amorphous InGaZnO4 of low density (5.24 g/cm³), O atom (bonded to 1 In and 2 Ga; 2.76 Å from the defect) at an O vacancy holding one H (charge +1; as H on metal; the missing O was bonded to 2 Ga and 1 Zn; nearest metals Ga at 1.9 Å, Zn at 2.7 Å, Ga at 3.1 Å, Zn at 3.2 Å and Ga at 3.3 Å); LAK on r2SCAN geometries (remark: such values missed their lab check; a learned potential made the glass); quadrupole coupling C_Q of ¹⁷O 4.11 MHz